Computed values

Crystal & Symmetry & Case & Theory & Result \\
\hline
pyrochlore Y$_2$V$_2$O$_7$ & - & at 6 GPa & r2SCAN meta-GGA & volume per atom 11.1 Å^3/atom \\
ZrNiCuSi$_2$ & I-4m2, No. 119 & - & PBEsol+DMFT & calculated band gap E$_g$ 0.00 eV \\